* C7H6BNO2 (P2_1/c, #14): r²SCAN+rVV10 conduction-band effective mass at 9° from the a axis 2.5 m_0, m_e* at 9° from the ab-plane normal 6.7 m_0, conduction-band effective mass along b 8.9 m_0